With Boltzmann equation in PET-MAD, on a structure that the potential relaxed and DFT didn't, we obtain for SrPtO₃ (Cmcm) (temperature: 300) a share of the lattice thermal conductivity that is tunnelling between modes at 300 K by the Boltzmann equation in a learned potential of 0.55 %, a share of the heat-carrying phonons' scattering that is by four-phonon collisions at 300 K by the Boltzmann equation in a learned potential of 6.0 %, a free path beyond which half of the heat is carried at 300 K by the Boltzmann equation in a learned potential of 62.9 nm, a lattice thermal conductivity along a at 300 K by the Boltzmann equation in a learned potential of 47.43 W/(m K), a lattice thermal conductivity along b at 300 K by the Boltzmann equation in a learned potential of 14.10 W/(m K) and a lattice thermal conductivity along c at 300 K by the Boltzmann equation in a learned potential of 24.92 W/(m K).
With Boltzmann equation in PET-MAD, on a structure that the potential relaxed and DFT didn't, we obtain for Be₂SiO₄ (R-3) (temperature: 300) a share of the lattice thermal conductivity that is tunnelling between modes at 300 K by the Boltzmann equation in a learned potential of 1.50 %, a share of the heat-carrying phonons' scattering that is by four-phonon collisions at 300 K by the Boltzmann equation in a learned potential of 2.6 %, a free path beyond which half of the heat is carried at 300 K by the Boltzmann equation in a learned potential of 178.0 nm, a lattice thermal conductivity along a at 300 K by the Boltzmann equation in a learned potential of 49.46 W/(m K), a lattice thermal conductivity along b at 300 K by the Boltzmann equation in a learned potential of 49.46 W/(m K) and a lattice thermal conductivity along c at 300 K by the Boltzmann equation in a learned potential of 81.01 W/(m K).
Calculations on MgRh2O4 (Fd-3m) (temperature: 300) with Boltzmann equation in PET-MAD, on a structure that the potential relaxed and DFT didn't yield a share of the lattice thermal conductivity that is tunnelling between modes at 300 K by the Boltzmann equation in a learned potential of 1.01 %, a share of the heat-carrying phonons' scattering that is by four-phonon collisions at 300 K by the Boltzmann equation in a learned potential of 2.7 %, a free path beyond which half of the heat is carried at 300 K by the Boltzmann equation in a learned potential of 175.6 nm, a lattice thermal conductivity along a at 300 K by the Boltzmann equation in a learned potential of 52.53 W/(m K), a lattice thermal conductivity along b at 300 K by the Boltzmann equation in a learned potential of 52.53 W/(m K) and a lattice thermal conductivity along c at 300 K by the Boltzmann equation in a learned potential of 52.53 W/(m K).
Calculations on Ca₂VO₄Cl (Pbcm) (temperature: 300) with Boltzmann equation in PET-OMat, on a structure that the potential relaxed and DFT didn't yield a share of the lattice thermal conductivity that is tunnelling between modes at 300 K by the Boltzmann equation in a learned potential of 41.16 %, a share of the heat-carrying phonons' scattering that is by four-phonon collisions at 300 K by the Boltzmann equation in a learned potential of 14.3 %, a free path beyond which half of the heat is carried at 300 K by the Boltzmann equation in a learned potential of 2.5 nm, a lattice thermal conductivity along a at 300 K by the Boltzmann equation in a learned potential of 0.99 W/(m K), a lattice thermal conductivity along b at 300 K by the Boltzmann equation in a learned potential of 1.71 W/(m K) and a lattice thermal conductivity along c at 300 K by the Boltzmann equation in a learned potential of 1.38 W/(m K).